Computed values

DFT-LDA gives AlScN2 (#12) (applied [010]–[100] shear of +1.5%) a hole mass (harmonic mean over directions) of 0.418 m_e, an energy relative to the unstrained cell of 1.031 meV/atom and a shear stress of 2.281 GPa. r2SCAN meta-GGA predicts that tetragonal BaTiO3 (P4mm) (remark: doubtful) has a hole mass (harmonic mean over directions) of 1.242 m_e. DFT (PBE) predicts that BaSrTi2O6 (P4/mmm) (remark: doubtful) has a hole mass (harmonic mean over directions) of 1.173 m_e. r2SCAN+D3(BJ)-ATM predicts that aluminum chloride (#12) (biaxial ε∥ = +2.4%, (001) plane) has a hole mass (harmonic mean over directions) of 1.678 m_e, an energy relative to the unstrained cell of 7.915 meV/atom and a mean in-plane stress, positive in tension of 2.271 GPa. DFT-LDA gives Al4ZnCdO8 (#216) (+4.5% strain along the [110] axis, no transverse cell relaxation) (remark: doubtful) a hole mass (harmonic mean over directions) of 0.805 m_e. AM05 gives Pb3SnTe4 (P4/mmm) (+1.2% biaxial strain in the (001) plane) a hole mass (harmonic mean over directions) of 0.079 m_e, an energy relative to the unstrained cell of 3.742 meV/atom and a mean in-plane stress, positive in tension of 1.431 GPa. DFT-LDA predicts that sinoite (disilicon dinitride oxide) has a hole mass (harmonic mean over directions) of 2.362 m_e. DFT (PBEsol) gives Re2AuLiO8 (#82) (remark: doubtful) a hole mass (harmonic mean over directions) of 2.008 m_e.